Task: estimate the r2SCAN result for Pd5AuSb [P4/mmm].
Answer: bulk modulus 156 GPa

Task: estimate the SevenNet-0 (machine-learned potential) result for CoCu3Mg4 [P4/mmm, no. 123].
Answer: bulk modulus 75 GPa

Q: What does PBEsol give for BCCu2In2Rh4 [I4/mmm, no. 139]?
A: The bulk modulus is 203 GPa.

Task: estimate the optB88-vdW result for PdTe [Fm-3m, no. 225].
Answer: bulk modulus 89 GPa